First-principles data

cubic KYRuH6 (space group F-43m); N12; νH: 0.276; aggregate compressional wave velocity VP: 5.106 km/s; polycrystalline shear wave velocity: 2.841 km/s; θD from elastic constants: 432.3 K
rhombohedral CsIrSe2 (space group R3m); DFT-PBEsol; lowest Γ-point phonon frequency excluding acoustic modes (imaginary reported as negative): 62.66 cm⁻¹
tetragonal Zr2Sb2S (space group I4/mmm); DFT-HSE06; calculated bandgap energy: 0.00 eV
orthorhombic Ti3SnO8 (space group C222); DFT (LDA); calculated bandgap energy: 2.42 eV
cubic perovskite CsMgCl3 (space group Pm-3m); BLYP; B0: 28 GPa
tetragonal Pt2Ni2GeSi (space group P4mm); r2SCAN-L; E_f: -0.45 eV/atom
tetragonal Ti2TaBi (space group P4/mmm); DFT-PBEsol; E_f: -0.14 eV/atom
monoclinic VF2Cl2 (space group P2/c); r2SCAN+D3(BJ); mean atomic volume: 19.3 Å3/atom
chalcopyrite CuBSe2 (space group I-42d), under biaxial strain of -3% in the (100) plane; DFT-HSE06; lowest Γ-point phonon frequency excluding acoustic modes (imaginary reported as negative): 66.35 cm⁻¹
tetragonal TlF (space group P4/nmm); DFT-HSE06; calculated smallest direct gap: 3.834 eV
hexagonal ScCd2 (space group P6/mmm), in the unit cell of YCd2; DFT-r2SCAN; mean density of states in a window of roughly ±0.2 eV centred on EF: 0.821 states/eV per atom; average Fermi velocity: 4.656 10⁵ m/s; ħω_p (directional average): 4.983 eV; bare in-plane plasma frequency ωp,ab: 4.497 eV; Drude plasma frequency for light polarized along c: 5.835 eV; direction-averaged ρλ: 11.38 10⁻¹⁶ Ω m²
GePbCSn (space group P-4m2); DFT-PBEsol; C33: 79.12 GPa; C44: 34.14 GPa; νH: 0.343; aggregate compressional wave velocity VP: 3.640 km/s; polycrystalline shear wave velocity: 1.779 km/s; θD from elastic constants: 209.2 K
monoclinic NbWGe2Si2 (space group C2/m); r2SCAN+D3(BJ)+SOC; mean atomic volume: 14.6 Å3/atom
monoclinic BaSrLu2Se6 (space group Cm); HSE12+SOC; calculated smallest direct gap: 3.215 eV
tetragonal LaAuAl5 (space group P4/mmm); DFT-PBEsol; C33: 164.8 GPa; C44: 41.10 GPa; νH: 0.243; aggregate compressional wave velocity VP: 5.129 km/s; polycrystalline shear wave velocity: 2.987 km/s; θD from elastic constants: 364.6 K
orthorhombic PbSbO2Br (space group Cmcm); DFT-r2SCAN; ⟨ε∞⟩: 5.539; long-wavelength index of refraction (isotropic average): 2.354